Computed values

Calculations on the vapor-phase conversion of Ni(CO)3 into NiH(NH2)(CO)3 via NH3 oxidative addition with ωB97X-D3(BJ) yield a Hirshfeld charge on the Ni in the first reactant of -0.04 e, a N-H distance (reacting bond in the second reactant) of 1.01 Å, a N-H Mayer bond order (reacting bond in the second reactant) of 1.00 and a Hirshfeld charge on the N in the second reactant of -0.33 e.